Computed values

[r²SCAN on HSE06 geometries] AlN, sulfur on the nitrogen site paired with germanium on the aluminum site, charge +1, spin 1/2, about Cs symmetry, nucleus: Al with 4 N at 1.88 to 1.90 Å, 4.92 Å from the atom with the most spin, mean of 2 alike (remark: this charge is never the stable one): quadrupole coupling eQVzz/h of ²⁷Al = 1.73 MHz, net spin on the atom (in its Voronoi cell) = 0.005 electrons
[PBEsol on HSE06 geometries] corundum (Al2O3), rhenium on the aluminum site, charge +1, spin 3/2, about C3 symmetry, nucleus: Al with 6 O at 1.84 to 1.99 Å, 3.56 Å from the atom with the most spin, mean of 3 alike: quadrupole coupling eQVzz/h of ²⁷Al = 2.66 MHz, net spin on the atom (in its Voronoi cell) = 0.006 electrons